{"compound": "bronze-phase titania", "system": "Ga at the Ti position (Ga_Ti), 4i site at (0.19, 0, 0.78)", "method": "r²SCAN with HSE06 band edges", "remark": "further charges may be stable", "ZPL (e⁻ capture at q = 0) [eV]": 3.29, "structural relaxation energy after a defect of charge 0 captures an electron [eV]": 1.30, "⟨ħω⟩ (e⁻ capture, initial q = 0) [meV]": 63, "lower limit of the Huang-Rhys parameter for electron capture at q = 0": 20.5, "classical barrier height Eb for radiationless electron capture at defect charge 0 [eV]": 0.77, "Eem (radiative e⁻ capture, initial charge 0) [eV]": 1.99}
{"compound": "low-temperature monoclinic barium bismuthate(001) surface", "space_group": "P21/c, #14", "system": "outermost layer O, subsurface 2 Ba, from the bulk band edges", "method": "r²SCAN", "IP [eV]": 2.65}
{"compound": "BaAuSF", "space_group": "Cmme", "system": "Au on Ba's site", "method": "r²SCAN with HSE06 band edges", "remark": "further charges may be stable", "number of unpaired electrons in the -1 charge state": 0.00, "number of unpaired electrons in the -2 charge state": 1, "number of unpaired electrons in the -3 charge state": 0.00}
{"compound": "ZnP2N4(10-11) surface", "space_group": "R-3, #148", "system": "outermost layer ZnN (out of ZnN3), subsurface 2 N (out of ZnN3) and PN", "method": "r²SCAN", "mean specific surface energy [J m-2]": 2.19, "mean direction-averaged surface stress (tensile positive) [N/m]": -1.4}
{"compound": "GaTe0.636Se0.364", "space_group": "P63/mmc, #194", "system": "statistically disordered mixed crystal", "method": "r²SCAN+rVV10", "mean atomic volume [Å³/atom]": 28.5}
{"compound": "CsTa(PO4)2", "space_group": "C2/m", "system": "(101) surface, ending in O over O and 2 O", "method": "r²SCAN", "calculated surface band gap [eV]": 2.92}
{"compound": "triclinic Mn4Al11(100) surface", "system": "outermost layer half a plane of Al, subsurface Al and 2 Al", "method": "r²SCAN", "surface formation energy [J m-2]": 1.52}
{"compound": "FeCoGe4 (iron cobalt germanide)", "space_group": "Cmmm, #65", "system": "(111) surface, outermost layer 2 Ge, subsurface FeCo", "method": "r²SCAN", "surface formation energy [J m-2]": 1.16}
{"compound": "C3H4KN7O(10-1) surface", "space_group": "P21, #4", "system": "outermost layer K (out of KH), subsurface O, H (out of KH) and HN2", "method": "r²SCAN+rVV10", "mean of the two principal surface stresses (tension positive) [N/m]": 0.0}
{"compound": "RbNaS (rubidium sodium sulfide)", "space_group": "P4/nmm, #129", "system": "Rb vacancy (V_Rb), in the growth limit that most favours this defect", "method": "r²SCAN+rVV10 with HSE06 band edges", "remark": "further charges may be stable", "defect formation energy at mid-gap [eV]": 0.20}
{"compound": "FeSi-type ruthenium monosilicide", "system": "Ru vacancy (V_Ru), in the growth limit that most favours this defect", "method": "r²SCAN with HSE06 band edges", "defect formation energy at mid-gap [eV]": 0.70}
{"compound": "eta-AuSn4", "space_group": "Ccce, #68", "system": "magnesium dissolved at low concentration", "method": "r²SCAN", "remark": "it replaces Sn", "solution energy at the solubility limit [eV]": 0.45, "ΔV on adding the solute [Å³ per solute atom]": -6.0}
{"compound": "Ba3Si2B6O16", "space_group": "P-1, #2", "system": "P at the Si position (P_Si), in the growth limit that most favours this defect", "method": "r²SCAN with HSE06 band edges", "remark": "further charges may be stable", "formation energy (charge +1, Fermi level at VBM) [eV]": -2.69, "formation energy (charge 0, Fermi level at VBM) [eV]": 2.99, "formation energy (charge -1, Fermi level at VBM) [eV]": 7.46}
{"compound": "Nd2Zn5Sn intermetallic", "space_group": "Cmcm, #63", "system": "(001) surface, outermost layer half a plane of NdZnSn, subsurface Zn", "method": "r²SCAN", "work function Φ [eV]": 3.59}
{"compound": "MgZnS2 (magnesium zinc sulfide)", "space_group": "Pna21, #33", "system": "(110) surface, outermost layer ZnS, subsurface MgS, from the bulk band edges", "method": "HSE", "conduction band minimum below the vacuum level [eV]": 2.94}
{"compound": "triclinic niobium trisulfide", "system": "S vacancy (V_S), 2i, frac. coords. 0.38 0.38 0.19, growth conditions minimizing the defect's E_form", "method": "r²SCAN+rVV10 with HSE06 band edges", "defect formation energy at mid-gap [eV]": 0.70}